Computed values

1. cadmium tin oxide CdSn<sub>5</sub>O<sub>6</sub>, 2D sheet: WC (remark: doubtful) ionization potential 4.67 eV
2. SnInSbTe<sub>4</sub>, 2D sheet: LDA (remark: doubtful) ionization potential 5.35 eV
3. Ge<sub>2</sub>Bi<sub>2</sub>S<sub>5</sub>, 2D sheet, in the Ge<sub>2</sub>Bi<sub>2</sub>Se<sub>5</sub> lattice: revTPSS ionization potential 5.99 eV
4. ordered HfSe<sub>0.75</sub>Te<sub>1.25</sub>, 2D sheet, ε<sub>biax</sub> = +0.75% in plane: r2SCAN ionization potential 5.00 eV
5. Pt<sub>3</sub>S<sub>2</sub>Te<sub>2</sub>Se<sub>2</sub>, 2D sheet: PBE0@PBE ionization potential 5.82 eV
6. tin sulfide SnS, 2D sheet: PBEsol ionization potential 4.46 eV
7. ordered SnSe<sub>0.5</sub>Te<sub>0.5</sub>, 2D sheet, ε<sub>biax</sub> = +2.4% in plane: PBEsol ionization potential 4.26 eV
8. AlB3N2P2, sheet: HSE06 (remark: doubtful) ionization potential 5.99 eV
9. ordered Sn<sub>0.5</sub>Ge<sub>0.5</sub>Se<sub>2</sub>, 2D sheet: SCAN ionization potential 6.10 eV
10. ordered HfS<sub>0.5</sub>Se<sub>1.5</sub>, 2D sheet: PBEsol ionization potential 5.57 eV
11. InB<sub>3</sub>N<sub>2</sub>P<sub>2</sub>, 2D sheet: N12-SX (remark: doubtful) ionization potential 5.30 eV
12. GeBiSbS<sub>4</sub>, 2D sheet: rev-vdW-DF2 ionization potential 5.85 eV